DFT results

formula; symmetry; theory; calculated density [g/cc]; E_coh [eV atom⁻¹]
Ag₂CdGa₄Se₈; #3; r2SCAN+rVV10; 5.45; 3.36